First-principles data

Task: estimate the DFT-LDA result for Ni2In5Au3Ag2 in Imm2 (remark: doubtful: it includes the strain energy of another functional's geometry).
Answer: energy of mixing from NiAu4Ag and NiIn4Ag in the P4/mmm structure -81.19 meV/atom